With PET-OMat-S (machine-learned potential), we obtain for Fe$_4$Nb$_3$Sb$_4$V (P$\bar{4}$3m, cubic) an E$_f$ of -0.3 eV atom⁻¹.
With LDA, we obtain for CdHgS2 (Cm) an E$_f$ of -0.5 eV atom⁻¹.